Calculated properties

With r2SCAN, we obtain for Ge at the Cd position in cubic CdTe (charge state +2) (remark: such values missed their lab check, which had only other elements) an initial-state chemical shift of the Te 3d binding energy with respect to the defect-free host, averaged over 4 atoms located 2.7 Å from the center of the defect of 1.22 eV and an initial-state chemical shift of the Cd 3d binding energy with respect to the defect-free host, averaged over 11 atoms located 4.7 Å from the center of the defect of 0.58 eV.